Simulation summary

DFT (PBEsol) run on scandium aluminate (ScAlO3) in No. 161 (remark: doubtful) finished: effective mass of electrons = 2.75 m₀
DFT (PBEsol) run on GeC3Si6 in Cm finished: mean Ge–neighbor distance (4 nearest neighbors) = 2.142 angstrom, mean C–neighbor distance (4 nearest neighbors) = 1.908 angstrom
DFT (PBEsol) run on ZrHfN2 in No. 123 finished: average volume per atom = 12 Å3/atom
r2SCAN+D3(BJ)+SOC run on SnNa3, thin film exposing the (100) face, ~10 Å thick finished: workfunction = 2.9 eV
DFT (PBE) run on (110)-oriented FeNi surface in No. 123, 6.9 Å thin film finished: total magnetic moment per atom = 1.7 μB per atom
PET-OMat-S+D3(BJ) (machine-learned potential) run on Ga2In2SSe3 in No. 156 finished: bulk modulus B = 30 GPa
HSE06@PBE run on AlIn2Ga3As6 in P31m, (10-10) surface, 12.3 Å film finished: calculated lowest direct bandgap = 1.635 eV
GFN1-xTB (tight binding) run on SnSi3Ge4 in No. 215 finished: bulk modulus B = 75 GPa
DFT (PBEsol) run on Sr2Pt5Cd5 in Amm2 finished: formation energy per atom = -0.5 eV atom⁻¹
r2SCAN+rVV10 run on palladium ditelluride (PdTe2) in No. 205 (remark: doubtful: it includes the strain energy of another functional's geometry) finished: formation energy per atom = -0.3 eV atom⁻¹ [observed: PdTe2 (P-3m1): formation enthalpy -75.75 kJ/mol (298.15 K, solution calorimetry)]
MACE-MPA-0+D3(BJ) (machine-learned potential) run on In3AlB2P2As4 in No. 5 finished: formation energy per atom = 0.0 eV atom⁻¹
HSE06@PBE run on (110)-oriented chalcopyrite magnesium silicon phosphide surface in No. 122, 16.2 Å thin film finished: E_vac − E_CBM = 4.0 eV
r2SCAN+D3(BJ) run on Ga3InSe4 in No. 8 finished: formation energy per atom = -0.7 eV atom⁻¹
DFT (PBEsol) run on Al2InSb2As in No. 156, Sn at the Sb position (next to 4 Al), 1/8 substitution finished: cell parameter a = 4.331 angstrom, c = 10.69 angstrom, average bond length at the dopant site (4 nearest neighbors) = 2.656 angstrom, relative change in volume per atom = 0.125 %
DFT (PBE) run on TaIrSi2 in Pmn21, (100) surface, 6.2 Å film finished: mean nearest-neighbour distance = 2.461 angstrom, separation of the film's two opposite outermost atomic planes = 4.453 angstrom, smallest interatomic separation = 2.347 angstrom
DFT (PBEsol) run on (11-20)-oriented ZrSiC2 surface in No. 186, 6.6 Å thin film (remark: doubtful: the cells may differ in a second way, such as a distortion that only some of them made, so their differences needn't come from the stated change) finished: surface formation energy = 1.3 J/m^2
DFT (r2SCAN) run on Ag4Br3Cl in No. 221 finished: average volume per atom = 24 Å3/atom
DFT (r2SCAN) run on Sn4S5TeSe2 in No. 8, Sb at the S position (site 4 of 4), 1/10 substitution finished: density of states N(E) averaged over approximately E_F ± 0.4 eV = 0.164 states/eV per atom
PET-OMAD-S+D3(BJ) (machine-learned potential) run on GaInSe2 in No. 186 finished: bulk modulus B = 35 GPa
PBE+rVV10L run on InAu in No. 123 finished: calculated E_gap = 0.0 eV [observed: InAu (phase not stated): band gap 0 eV (a metal, no gap)]
DFT (PBEsol) run on (11-20)-oriented Lu2PBi surface in No. 166, 4.0 Å thin film finished: IP = 4.5 eV
DFT (r2SCAN) run on (11-20)-oriented AlGa2As2Sb surface in No. 156, 6.2 Å thin film finished: E_vac − E_CBM = 4.8 eV
DFT (PBE) run on gold (Au), (111) facet, 16.5 Å thin film finished: workfunction = 5.0 eV [observed: work function 5.31 eV (fcc, (111) face)]
SevenNet-0 (machine-learned potential) run on Nb2SbO7F in No. 38 (remark: doubtful: the cell and its end members may not have kept one structure) finished: E_mix (ref. Sb3O7F and Nb3O7F, both Cmmm) = 27.05 meV/atom